When the band of the umbrella of CH3 bonded to C (mixed with the wag of CH2 bonded to C and N; 3 modes per cell) at the reacting site after the step O-H* + Hf(NEtMe)4 → O-Hf(NEtMe)3* + HNEtMe on OH-terminated amorphous SiO2 (4.1 OH nm⁻²) (A_cell = 1.5 nm²) is calculated with r²SCAN+rVV10 (remark: such values missed their lab check in r2SCAN+rVV10; one small patch, and a learned potential made the glass; the product may have lower forms), the harmonic wave number of the lowest-energy mode in the band is 1386 cm-1 and the harmonic wavenumber of the highest mode in the band is 1402 cm-1. We ran ωB97M-V/SMD//B3LYP-D4 with no outer waters on aqueous [Au(NO3)(H2O)3]²⁺ (square planar, singlet, ligand bound by 1 O; ligand, in any protonation state: nitrate) and found that its highest occupied MO energy is -11.747 eV, its lowest unoccupied molecular orbital (LUMO) energy (state may be diffuse) is -2.952 eV, its solvation energy ΔE_solv in implicit solvent is -1089.4 kJ mol⁻¹ and its electric dipole moment μ (centre-of-mass origin) is 14.99 D. We ran r²SCAN on an H atom (neighbours Zn at 1.97 Å (which has 4 O); nearest O at 2.06 and 2.45 Å) with the most spin in its sphere at interstitial H (charge 0; as H on metal; nearest metals Zn at 2.0 Å, Ga at 2.5 Å, Zn at 2.6 Å, Ga at 2.8 Å and Ga at 3.2 Å) in InGaZnO4 with an amorphous structure (remark: a learned potential made the glass; the structure isn't a minimum in HSE06; this form is never the stable one in HSE06) and found that its ¹H isotropic hyperfine coupling constant is 1124 MHz, its A_min(¹H) (hyperfine principal value of smallest magnitude) is 1118 MHz, its principal hyperfine parameter A_ii of ¹H (second largest in magnitude) is 1125 MHz and its strongest principal hyperfine coupling to the hydrogen-1 nucleus is 1128 MHz. We ran RPBE//rev-vdW-DF2 on Ta(CH3)NCl2_ad on N-term. ε-TaN(10-11) (remark: the same calculation in rev-vdW-DF2 missed its lab check) and found that its formation energy w.r.t. Ta(s) + CH4(g) + HCl(g) + NH3(g) + H2(g) is -3.69 eV. When a free pair of neutral oxygen and tellurium atoms (lowest-energy state found, with respect to the isolated atoms) is calculated with scalar-relativistic r²SCAN (remark: not checked against measurements), the interatomic potential at 0.2 Å is 7700.3 eV, the interatomic potential at 0.25 Å is 4747.5 eV, the interatomic potential at 0.3 Å is 3122.8 eV, the interatomic potential at 0.35 Å is 2174.6 eV, the interatomic potential at 0.4 Å is 1570.6 eV and the interatomic potential at 0.45 Å is 1148.6 eV. When the C_N-H_i complex in c-BN (minimum-energy configuration at every charge state) is calculated with HSE (remark: the pair may not be bound; not checked against measurements), the Ω_rel for q = -2 with E_F at the valence-band maximum is 7.2 Å3, the relaxation volume at charge -2, Fermi level at the bottom of the conduction band is 6.1 Å3, the minimum dE_f/dε over defect orientations for biaxial tensile strain in the (001) plane, q = -2, E_F at the VBM is -288 meV/%, the maximum dE_f/dε over defect orientations for biaxial tensile strain in the (001) plane, q = -2, E_F at the VBM is -269 meV/%, the rate of change of the formation energy with uniaxial-stress tensile strain along [110], q = -2, Fermi energy at the valence band edge, lowest value over orientations is -166 meV/% and the formation energy change per unit tensile strain under [110] uniaxial stress, highest value over orientations, q = -2, E_F at the valence band maximum is -125 meV/%. We ran LAK on r²SCAN geometries on an O atom (bonded to 3 In; to 4 In without the defect; 3.22 Å from the defect) at an O vacancy holding one H (charge +1; as H on metal; the missing O was bonded to 1 In, 1 Ga and 1 Zn; nearest metals Ga at 1.8 Å, Zn at 2.0 Å, In at 2.5 Å, Zn at 3.3 Å and In at 3.8 Å) in amorphous mixed oxide of indium, gallium and zinc in the atomic proportions 5:1:6 (remark: such values missed their lab check; a learned potential made the glass) and found that its NQCC C_Q for ¹⁷O is 3.84 MHz. We ran GGA-PBEsol on P21/c monoclinic HfO2 with 6.25% Al and 6.25% Sc cation-site substitution and 3.12% compensating O-site vacancies (fully relaxed Hf28Al2Sc2O62 supercell, one special quasi-random structure) (remark: not checked against measurements) and found that its theoretical E_g (counting any defect levels) is 3.70 eV. We ran r²SCAN+rVV10 on the etch step (*Si)3Si(OH) + H2O(g) → (*Si)2Si(OH)2 + *SiH (H2O breaking the Si-Si back bond) on (111) surface of silicon with every outermost atom terminated by a single hydrogen atom (1.15 nm² slab model) (remark: this method missed its lab check on barriers) and found that its E_act (adsorbed reactants → TS) is 1.95 eV, its energy of the transition state with respect to the infinitely separated reactants is 1.49 eV and its energy barrier for the reverse reaction is 1.69 eV. When the Σ85 (13 1 0)[001] symmetric tilt grain boundary in bcc Mo is calculated with r²SCAN (remark: not checked against measurements; may depend on the cell's size), the interfacial work of separation is 5.76 J/m2. When hexagonal Nb3Te4 (No. 176) (r2SCAN-relaxed structure) is calculated with HSE (remark: without dispersion, so weakly bound layers or chains may lie too far apart), the Fermi velocity averaged over the Fermi surface is 3.29 ×10⁵ m/s. We ran PBEsol ΔSCF on r²SCAN+rVV10 geometries on a C atom (in C4H11NSi; bonded to 2 H, N and C) of the adsorbed product of the step N-SiH2(NEt2)* + H → N-SiH2(NEtCHMe)* + H2 (earlier: SiH2(NEt2)2 binds at N-H and loses NEt2 as HNEt2) on β-Si3N4(0001) with 6.0 NH2 and 6.0 NH per nm² (coverage 0.67 per nm²) (remark: not checked against measurements; the product may have lower forms) and found that its core-level C 1s binding-energy shift (relative to C bonded to 2 H, N and C in gaseous SiH2(NEt2)2) is -1.15 eV. When a 5-layer stack of WSe2 in AbA BcB CaC AbA BaB stacking (sites lettered from the bottom, anions in capitals) is calculated with HSE06 on r²SCAN+rVV10 geometries (remark: not checked against measurements), the theoretical E_g is 1.62 eV. When an ordered monolayer of the thiol C6H5F9S (R-SH → RS* + ½ H2, R = 1H,1H,2H,2H-perfluorohexyl) on bare Cu(111) (3.64 molecules per nm², 2 per cell) is calculated with r²SCAN+rVV10 on rev-vdW-DF2 geometries (remark: not checked against measurements), the work function of the bare surface is 4.93 eV. When the gas-phase reaction BH(NMe2)2 → BH(NMe2) + NMe2 is calculated with CCSD(T)//PBE0-D3(BJ) (remark: not checked against measurements), the BDE_298 is 468.7 kJ mol⁻¹. We ran PBEsol ΔSCF on r²SCAN+rVV10 geometries on an O atom (bonded to H and C) of intact adsorbed acetic acid on clean Ge(100)-p(2×2) surface with asymmetric dimers (θ = 0.78 nm⁻²) (remark: less sure, as electrons probably drifted into a level that the hole pulls down) and found that its O 1s XPS binding energy referred to the vacuum level of the surface before adsorption and calibrated to a single measured peak is 538.81 eV.